{"compound": "Ca2Pt4InAl3", "space_group": "P-4m2", "method": "r2SCAN", "remark": "elastically unstable", "elastic constant (C11) [GPa]": 128, "elastic constant (C12) [GPa]": 77.3, "elastic constant (C13) [GPa]": 107, "elastic constant (C33) [GPa]": 146, "elastic constant (C44) [GPa]": 27.1, "elastic constant (C66) [GPa]": -2.1}
{"compound": "HgCo(SeCN)4", "space_group": "I-4", "method": "r2SCAN", "elastic constant (C11) [GPa]": 24.6, "elastic constant (C12) [GPa]": 7.2, "elastic constant (C13) [GPa]": 7.7, "elastic constant (C33) [GPa]": 8.2, "elastic constant (C44) [GPa]": 4.8, "elastic constant (C66) [GPa]": 2.6}
{"compound": "Co-Ni-Pt compound Co2NiPt3", "space_group": "Cmmm", "method": "r2SCAN", "elastic constant (C11) [GPa]": 327, "elastic constant (C12) [GPa]": 204, "elastic constant (C13) [GPa]": 170, "elastic constant (C22) [GPa]": 326, "elastic constant (C23) [GPa]": 170, "elastic constant (C33) [GPa]": 312}
{"compound": "gold gallium telluride (AuGa5Te8)", "space_group": "C2", "method": "r²SCAN+rVV10", "elastic constant (C46) [GPa]": -0.2}
{"compound": "barium tantalum vanadium oxide (BaTaV2O8)", "space_group": "P1", "method": "r²SCAN+U", "elastic constant (C45) [GPa]": -0.4, "elastic constant (C46) [GPa]": 1.3, "elastic constant (C56) [GPa]": 4.9}
{"compound": "Na2Cd(SO4)2", "space_group": "C2/c", "method": "r2SCAN", "elastic constant (C46) [GPa]": -0.9}
{"compound": "Na5Dy4Si4O16F", "space_group": "I-4", "method": "r2SCAN", "elastic constant (C11) [GPa]": 187, "elastic constant (C12) [GPa]": 87.1, "elastic constant (C13) [GPa]": 76.3, "elastic constant (C33) [GPa]": 222, "elastic constant (C44) [GPa]": 56.3, "elastic constant (C66) [GPa]": 50.3}
{"compound": "YAlTeO6", "space_group": "P-31c", "method": "r2SCAN", "elastic constant (C11) [GPa]": 322, "elastic constant (C12) [GPa]": 128, "elastic constant (C13) [GPa]": 102, "elastic constant (C33) [GPa]": 218, "elastic constant (C44) [GPa]": 88.6, "elastic constant (C15) [GPa]": 29.8}
{"compound": "silver niobium sulfide (Ag7NbS6)", "space_group": "Pc", "method": "r2SCAN", "elastic constant (C11) [GPa]": 38.3, "elastic constant (C12) [GPa]": 24.2, "elastic constant (C13) [GPa]": 22.5, "elastic constant (C22) [GPa]": 53.0, "elastic constant (C23) [GPa]": 19.6, "elastic constant (C33) [GPa]": 38.2}
{"compound": "NaPO3", "space_group": "P-1", "method": "r2SCAN", "elastic constant (C45) [GPa]": 0.0, "elastic constant (C46) [GPa]": 0.8, "elastic constant (C56) [GPa]": -1.2}
{"compound": "Co(VO)2(PO4)2·4H2O", "space_group": "P-1", "method": "r²SCAN+U", "elastic constant (C11) [GPa]": 163, "elastic constant (C12) [GPa]": 54.8, "elastic constant (C13) [GPa]": 41.5, "elastic constant (C22) [GPa]": 163, "elastic constant (C23) [GPa]": 41.4, "elastic constant (C33) [GPa]": 127}
{"compound": "CoPdTeO6", "space_group": "P-31c", "method": "r²SCAN+U", "elastic constant (C11) [GPa]": 317, "elastic constant (C12) [GPa]": 134, "elastic constant (C13) [GPa]": 86.4, "elastic constant (C33) [GPa]": 167, "elastic constant (C44) [GPa]": 58.3, "elastic constant (C15) [GPa]": -17.5}
{"compound": "manganese titanium sulfide (MnTi5S10)", "space_group": "P-3m1", "method": "r²SCAN+rVV10", "elastic constant (C11) [GPa]": 144, "elastic constant (C12) [GPa]": 27.4, "elastic constant (C13) [GPa]": 13.3, "elastic constant (C33) [GPa]": 52.5, "elastic constant (C44) [GPa]": 16.4, "elastic constant (C14) [GPa]": 3.5}
{"compound": "cobalt nickel silicide (Co7NiSi16)", "space_group": "Fm-3m", "method": "r2SCAN", "elastic constant (C11) [GPa]": 268, "elastic constant (C12) [GPa]": 161, "elastic constant (C44) [GPa]": 108}
{"compound": "Sr-Pd-Pt compound SrPdPt4", "space_group": "P-6m2", "method": "r2SCAN", "elastic constant (C11) [GPa]": 247, "elastic constant (C12) [GPa]": 112, "elastic constant (C13) [GPa]": 118, "elastic constant (C33) [GPa]": 335, "elastic constant (C44) [GPa]": 71.6}
{"compound": "Sc-Co-In compound ScCoIn", "space_group": "Pnma", "method": "r2SCAN", "elastic constant (C44) [GPa]": 74.2, "elastic constant (C55) [GPa]": 42.7, "elastic constant (C66) [GPa]": 57.3}